Simulation summary

Q: What does transition-state theory on rev-vdW-DF2//r²SCAN+rVV10 give for the reaction Ni(CO)4 → Ni(CO)3* + CO (neutral ligand's displacement) on hydroxylated m-HfO<sub>2</sub>(-111) with 2.3 terminal and 2.3 bridging OH groups per nm² (1.31 nm² surface cell) (remark: not checked against measurements)?
A: The base-10 logarithm of the rate constant (s⁻¹) at 300 °C, with the adsorbed state as the initial state is 4.3 and the base-10 logarithm of the rate constant (s⁻¹) at 400 °C, with the adsorbed state as the initial state is 5.6.